Simulation summary

Ca₃PbF₈ (calcium lead fluoride) in P4/mmm, neutral F self-interstitial (Fᵢ), calculated in a cell of 24 atoms / PBE / largest on-site spin moment: 0.173 Bohr magnetons
MnFeP₂Te₆ in R3, nanosheet, N = 2 layers / HSEsol / largest on-site spin moment: 4.063 Bohr magnetons
HfTi3O8 in C222, N substituting for O (site 1 of 3), 1 in 24 / PBEsol (remark: doubtful) / largest on-site spin moment: 0.531 Bohr magnetons
InGaAs₂ (indium gallium arsenide) in P3m1, neutral As-on-In antisite (As_In), calculated in a cell of 36 atoms / PBE+D3 / largest on-site spin moment: 0.000 Bohr magnetons
HfVO₄ (hafnium vanadium oxide) in I4₁md, (110)-oriented surface, thickness t = 9.5 Å / r2SCAN / largest on-site spin moment: 1.551 Bohr magnetons
YBiAl2O6 in R32, Ti substituting for Y, 1 in 4 / PBE / largest on-site spin moment: 0.907 Bohr magnetons
Gd2O2Se in P-3m1 / PBE / largest on-site spin moment: 6.770 Bohr magnetons
CrSi (chromium monosilicide) in P6₃/mmc, (11-20)-oriented surface, thickness t = 8.3 Å / PBE / largest on-site spin moment: 2.236 Bohr magnetons